DFT results

[GGA-PBEsol] WCoGe in P63mc (remark: doubtful): intrinsic resistivity at 300 K = 95.9 μΩ-cm
[r²SCAN] MgZr3 in Pm-3m: intrinsic resistivity at 300 K = 98.9 μΩ-cm
[r²SCAN] body-centered cubic V (remark: doubtful): intrinsic resistivity at 300 K = 30.6 μΩ-cm [lab value: resistivity 20.4 μΩ cm (300 K)]
[r²SCAN] orthorhombic TaNbW6 in Cmmm: intrinsic resistivity at 300 K = 4.6 μΩ-cm
[r²SCAN] TaNiSi in F-43m (remark: doubtful): intrinsic resistivity at 300 K = 72.3 μΩ-cm
[GGA-PBEsol] WZn7 in Fm-3m: intrinsic resistivity at 300 K = 13.5 μΩ-cm
[r²SCAN] orthorhombic IrPtGeSi in Pmn21: intrinsic resistivity at 300 K = 21.6 μΩ-cm
[r²SCAN] orthorhombic TaRuIrCo in Pmmm: intrinsic resistivity at 300 K = 13.0 μΩ-cm
[GGA-PBEsol] HfPd5Al in P4/mmm: intrinsic resistivity at 300 K = 6.3 μΩ-cm
[r²SCAN] tetragonal Cu5InTe in P4/mmm: intrinsic resistivity at 300 K = 16.0 μΩ-cm
[GGA-PBEsol] rhombohedral BaPdGe2 in R-3m: intrinsic resistivity at 300 K = 30.2 μΩ-cm
[GGA-PBEsol] orthorhombic Sr2NiSi3 in Pmm2: intrinsic resistivity at 300 K = 30.6 μΩ-cm
[r²SCAN] rhombohedral CaIrGaZn in R3m: intrinsic resistivity at 300 K = 29.9 μΩ-cm
[GGA-PBEsol] tetragonal VRhGa in I4mm: intrinsic resistivity at 300 K = 42.0 μΩ-cm
[GGA-PBEsol] cubic Nb6RuSn in Pm-3: intrinsic resistivity at 300 K = 69.8 μΩ-cm
[r²SCAN] hexagonal YHfPt4Si2 in P-6m2: intrinsic resistivity at 300 K = 12.6 μΩ-cm
[r²SCAN] orthorhombic HfTiB4 in Immm: intrinsic resistivity at 300 K = 6.0 μΩ-cm
[r²SCAN] cubic ScNi4Zn in F-43m: intrinsic resistivity at 300 K = 14.3 μΩ-cm
[GGA-PBEsol] trigonal ScHfSnN in P-3m1: intrinsic resistivity at 300 K = 16.8 μΩ-cm
[r²SCAN] orthorhombic V6AlSn in Amm2 (remark: doubtful): intrinsic resistivity at 300 K = 145.4 μΩ-cm
[GGA-PBEsol] orthorhombic RuPdInGa in Pmmm: intrinsic resistivity at 300 K = 17.7 μΩ-cm
[GGA-PBEsol] AuInSb in P3m1: intrinsic resistivity at 300 K = 21.8 μΩ-cm
[GGA-PBEsol] orthorhombic MgZrZn2 in Amm2: intrinsic resistivity at 300 K = 42.2 μΩ-cm
[GGA-PBEsol] rhombohedral ZrCoGe2Si2 in R3m, keeping the TiCoGe2Si2 lattice: intrinsic resistivity at 300 K = 18.3 μΩ-cm
[r²SCAN] orthorhombic TaMoPt2 in Pmmm: intrinsic resistivity at 300 K = 27.1 μΩ-cm
[r²SCAN] tetragonal TaRuCu in I4mm: intrinsic resistivity at 300 K = 24.2 μΩ-cm
[GGA-PBEsol] LaRh2AsP in I4mm: intrinsic resistivity at 300 K = 76.2 μΩ-cm
[GGA-PBEsol] Sc4P3Se in I4/mmm: intrinsic resistivity at 300 K = 14.4 μΩ-cm
[GGA-PBEsol] trigonal TaNb2MoP4 in P3m1, keeping the TaW2MoP4 lattice: intrinsic resistivity at 300 K = 21.9 μΩ-cm
[GGA-PBEsol] tetragonal Hf2NbGe in P4/mmm: intrinsic resistivity at 300 K = 30.3 μΩ-cm
[GGA-PBEsol] Al3C in R-3m: intrinsic resistivity at 300 K = 9.4 μΩ-cm
[GGA-PBEsol] rhombohedral Zr3O in R-3c (remark: doubtful): intrinsic resistivity at 300 K = 56.9 μΩ-cm